Computed values

Compound; System; Method; Remark; Result
amorphous Si₅₂N₅₆H₁₆ (a model of Si-rich SiN:H at 13 at.% H concentration); reaction Si-N + H2O → Si-OH + H-N of one molecule with one Si-N bond, at one 1.81 Å bond picked for a low product, with the attacked Si bonded to 1 H, 2 N and 1 Si, and the leaving N to 3 Si at angles of 107° and 133° to the bond; r2SCAN+rVV10; "the glass is a bond-switching model; includes a lasting rearrangement of the glass"; "zero-point correction to the energy of the molecule beside the bond before it reacts (relative to the free gas and the empty glass) 0.06 eV; zero-point correction to the transition-state energy (relative to the free gas and the empty glass) -0.01 eV; zero-point correction to the reaction energy (from the free gas and the empty glass) 0.10 eV"
hydrogenated amorphous silicon carbide (SiC:H) with 42% H (modelled as Si40C44H60); reaction Si-C + H2O → Si-OH + H-C of one molecule with one Si-C bond, at one 1.86 Å bond picked as typical, with the attacked Si bonded to 1 H and 3 C, and the leaving C to 4 Si at angles of 95°, 104° and 109° to the bond; r2SCAN+rVV10; the glass is a bond-switching model; "zero-point correction to the energy of the molecule beside the bond before it reacts (relative to the free gas and the empty glass) 0.08 eV; zero-point correction to the transition-state energy (relative to the free gas and the empty glass) -0.02 eV; zero-point correction to the reaction energy (from the free gas and the empty glass) 0.08 eV"
SiO₂ in non-crystalline form; reaction Si-O + H2 → Si-H + H-O of one molecule with one Si-O bond, for one 1.64 Å Si–O bond selected for low product energy, attacked Si coordinated by 4 O, leaving O by 2 Si, Si–O–Si angle 157°; r2SCAN+rVV10; a learned potential made the glass; "zero-point correction to the energy of the molecule beside the bond before it reacts (relative to the free gas and the empty glass) 0.12 eV; zero-point correction to the transition-state energy (relative to the free gas and the empty glass) 0.15 eV; zero-point correction to the reaction energy (from the free gas and the empty glass) 0.24 eV"
hydrogenated amorphous silicon nitride (SiN:H) with 20% H (modelled as Si44N62H26); reaction Si-N + CH3OH → Si-OCH3 + H-N of one molecule with one Si-N bond, at one 1.79 Å bond picked for a low transition state, with the attacked Si bonded to 1 H and 3 N, and the leaving N to 1 H and 2 Si at angles of 119° and 126° to the bond; r2SCAN+rVV10; "the glass is a bond-switching model; includes a lasting rearrangement of the glass"; "zero-point correction to the energy of the molecule beside the bond before it reacts (relative to the free gas and the empty glass) 0.12 eV; zero-point correction to the transition-state energy (relative to the free gas and the empty glass) 0.02 eV; zero-point correction to the reaction energy (from the free gas and the empty glass) 0.11 eV"
SiBCN (amorphous, 8 at% H, model formula Si₂₈B₂₄N₅₄C₈H₁₀); reaction Si-N + HF → Si-F + H-N of one molecule with one Si-N bond, for one representative 1.78 Å Si–N bond, attacked Si coordinated by 4 N, leaving N by 3 Si, at 111° and 122° to the breaking bond; r2SCAN+rVV10; "the glass is a bond-switching model; this glass's gap and easiest reactions may be those of defects"; "zero-point correction to the energy of the molecule beside the bond before it reacts (relative to the free gas and the empty glass) 0.04 eV; zero-point correction to the transition-state energy (relative to the free gas and the empty glass) -0.01 eV; zero-point correction to the reaction energy (from the free gas and the empty glass) 0.12 eV"
hydrogenated amorphous SiCN with 39 atomic percent hydrogen (simulated as Si₃₆N₂₂C₂₈H₅₄); reaction Si-N + CH3OH → Si-OCH3 + H-N of one molecule with one Si-N bond, at one 1.77 Å bond chosen for its low-energy transition state, attacked Si coordinated by 2 N and 2 C, leaving N by 1 H and 2 Si at 116° and 118° to that bond; r2SCAN+rVV10; the glass is a bond-switching model; zero-point correction to the energy of the molecule beside the bond before it reacts (relative to the free gas and the empty glass) 0.05 eV
7 at.% F-doped silica glass (SiOF) modeled as Si₃₆F₈O₆₈; reaction Si-F + H2O → Si-OH + HF of one molecule with one Si-F bond, one 1.59 Å bond chosen for a low-energy saddle point, first coordination shell 1 F + 3 O around the attacked Si and 1 Si around the leaving F; r2SCAN+rVV10; the glass is a bond-switching model; "zero-point correction to the energy of the molecule beside the bond before it reacts (relative to the free gas and the empty glass) 0.08 eV; zero-point correction to the transition-state energy (relative to the free gas and the empty glass) 0.02 eV; zero-point correction to the reaction energy (from the free gas and the empty glass, with the by-product removed to the gas) -0.01 eV"
OSG (SiCOH) with a Si-CH₂-Si to Si-O-Si ratio of 1:3 (Si₃₂C₁₆O₄₈H₃₂ cell); reaction Si-O + HBr → Si-Br + H-O of one molecule with one Si-O bond, at a typical Si–O–Si linkage of 144°, breaking bond 1.62 Å, target Si bonded to 4 O, leaving O to 2 Si; r2SCAN+rVV10; the glass is a bond-switching model; zero-point correction to the energy of the molecule beside the bond before it reacts (relative to the free gas and the empty glass) 0.05 eV
Hf₂Si₂O₅N₂ in non-crystalline form; reaction Hf-N + NH3 → Hf-NH2 + H-N of one molecule with one Hf-N bond, local geometry of one 2.06 Å bond selected for an energetically low transition state: target Hf linked to 3 O and 2 N, outgoing N to 4 Hf with back bonds at 94°, 103° and 136° to the reacting bond; r2SCAN+rVV10; a learned potential made the glass; zero-point correction to the energy of the molecule beside the bond before it reacts (relative to the free gas and the empty glass) 0.13 eV
Si₂₇C₁₈O₄₅H₅₄ model of organosilicate glass (SiCOH) with a methyl-to-silicon ratio of 2:3; reaction Si-O + NH3 → Si-NH2 + H-O of one molecule with one Si-O bond, single site chosen for low product energy, bond length: 1.63 Å, attacked Si coordination: 3 O + 1 C, leaving O coordination: 2 Si, bond angle at that O: 138°; r2SCAN+rVV10; the glass is a bond-switching model; "zero-point correction to the energy of the molecule beside the bond before it reacts (relative to the free gas and the empty glass) 0.14 eV; zero-point correction to the reaction energy (from the free gas and the empty glass) 0.08 eV"